DFT (PBEsol) run on monoclinic ordered CoGe₀.₅Si₀.₅ (space group P2₁) (remark: without LO-TO splitting) finished: highest zone-center phonon frequency = 422 cm⁻¹